According to TASK, C on O's site near the interface of amorphous SiO2 on amorphous InGaZnO4 (1.7 Å into the amorphous InGaZnO4 from interface 1) (remark: one site in one model; a metastable level in HSE06; the glass itself may hold the carrier; includes a wider rearrangement of the stack; the same calculation in HSE06 missed its lab check) has a transition level above valence band of amorphous InGaZnO4 (+3/+2) of 1.50 eV and a transition level above valence band of amorphous InGaZnO4 (+2/+1) of 1.97 eV.

At the TASK level, carbon on the oxygen site with added hydrogen near the interface of a-HfO₂ on a-InGaZnO₄ (1.0 Å from interface 2 on the amorphous InGaZnO₄ side) (remark: one site in one model; one charge is only metastable; the glass itself may hold the carrier; the passivant doesn't stay bonded at the defect; includes a wider rearrangement of the stack; an unsure charge correction; the same calculation in HSE06 missed its lab check) shows a transition level above valence band of amorphous InGaZnO4 (+7/+6) of 2.56 eV and a transition level above valence band of amorphous InGaZnO4 (+6/+5) of -0.15 eV.